First-principles data

| Compound | Space group | Theory | Result |
|---|---|---|---|
| Mg3Nb6O11 | P-3m1 | DFT-r2SCAN | high-frequency dielectric constant ε∞ 6.80; lowest optical phonon frequency ω_opt(Γ) 151 1/cm; highest optical phonon frequency for q → 0 including the nonanalytic term 731 1/cm |
| niter (KNO3) | - | r2SCANh | high-frequency dielectric constant ε∞ 2.05; lowest optical phonon frequency ω_opt(Γ) 57 1/cm; highest optical phonon frequency for q → 0 including the nonanalytic term 1519 1/cm |
| SrCu2O2 | I4_1/amd | DFT-HSE06 | high-frequency dielectric constant ε∞ 4.75; lowest optical phonon frequency ω_opt(Γ) 68 1/cm; highest optical phonon frequency for q → 0 including the nonanalytic term 651 1/cm |
| Cu2MgSiSe2S2 | C2 | r2SCANh | high-frequency dielectric constant ε∞ 6.02; lowest optical phonon frequency ω_opt(Γ) 74 1/cm; highest optical phonon frequency for q → 0 including the nonanalytic term 528 1/cm |
| BeSnAsP | Cc | r2SCANh | high-frequency dielectric constant ε∞ 10.01; lowest optical phonon frequency ω_opt(Γ) 95 1/cm; highest optical phonon frequency for q → 0 including the nonanalytic term 581 1/cm |
| SiSe | Cmc2_1 | DFT-r2SCAN | high-frequency dielectric constant ε∞ 7.59 |
| alpha-quartz BeF2 | - | r2SCAN0 | high-frequency dielectric constant ε∞ 1.75; lowest optical phonon frequency ω_opt(Γ) 97 1/cm; highest optical phonon frequency for q → 0 including the nonanalytic term 1019 1/cm |
| Bi2TiO5 | Cmc2_1 | DFT-HSE06 | high-frequency dielectric constant ε∞ 4.61; lowest optical phonon frequency ω_opt(Γ) 52 1/cm; highest optical phonon frequency for q → 0 including the nonanalytic term 918 1/cm |